First-principles data

We ran r²SCAN on substitutional P on the Se site (P(Se)) in a sheet of HfPtS3Se (16.7% P doping) and found that its net spin magnetic moment per cell is 1 Bohr magnetons and its maximum local spin moment is 0.413 Bohr magnetons.
We ran PBEsol+DMFT on substitutional Sc on the Pt site (Sc(Pt)) in L12 FePt3 (No. 221) (8.33% Sc doping) (remark: not the ground state) and found that its maximum dynamically screened moment of a d shell in the paramagnetic state is 2.838 Bohr magnetons and its highest instantaneous on-site magnetic moment of the d electrons is 2.986 Bohr magnetons.
When the (010) surface of monoclinic thallium zirconium selenide (Tl2ZrSe3) (No. 11) (6.0 Å slab) is calculated with r²SCAN+rVV10 (remark: doubtful: it includes the strain energy of another functional's geometry), the E_surf is 0.54 J m⁻².
We ran r²SCAN+SOC on a neutral Ba vacancy (V(Ba)) (5-fold site) in hexagonal Ba-In-Al compound Ba5InAl5 (No. 187) (33-atom supercell, elemental reference states) (remark: doubtful: it includes the strain energy of another functional's geometry) and found that its formation enthalpy is 1.93 eV.
When triclinic Mg5PbGe6O18 (No. 1) (two solute atoms near each other) is calculated with OFR2 (remark: doubtful: it includes the strain energy of another functional's geometry), the energy of the pair relative to the two isolated defects is -0.910 eV.
When the (100) surface of tetragonal hafnium niobium nitride (HfNb2N) (No. 129) (9.7 Å slab) is calculated with mBEEF (remark: doubtful: it includes the strain energy of another functional's geometry), the E_surf is 2.27 J m⁻².
When a neutral Al vacancy (V(Al)) (site 4 of 4) in monoclinic indium gallium aluminum phosphide (In2GaAl4P7) (No. 8) (28-atom supercell, elemental reference states) is calculated with LDA (remark: doubtful: it includes the strain energy of another functional's geometry), the formation enthalpy is 5.11 eV.
When the tetragonal V-Ru compound V7Ru(100) surface (No. 139) (10.5 Å slab) is calculated with r²SCAN, the DOS near EF (about ±0.2 eV) is 1.098 states/eV per atom.
We ran HSE06 on the (11-20) surface of trigonal nickel rhodium fluoride (NiRhF6) (No. 149) (9.5 Å slab) and found that its maximum local spin moment is 1.882 Bohr magnetons.
We ran PBEsol on orthorhombic V-Mo-Ru compound V3MoRu12 (No. 44) (remark: doubtful: the cells may differ in a second way, such as a distortion that only some of them made, so their differences needn't come from the stated change) and found that its DOS near EF (about ±0.4 eV) is 1.113 states/eV per atom and its energy of mixing ΔE_mix (reference states: VRu3 and MoRu3, both in space group P63/mmc) is 5.279 meV per atom.
When trigonal Sn3GeS3Se5 (No. 156) is calculated with HSE06, the calculated maximum gap around the Fermi energy is 0.762 eV and the calculated occupied-unoccupied gap is 0.762 eV.
We ran r²SCAN+rVV10 on a neutral Ti vacancy (V(Ti)) in hexagonal Ti-Ni-Al compound TiNi2Al (No. 194) (32-atom supercell, elemental reference states) and found that its formation enthalpy is 4.37 eV.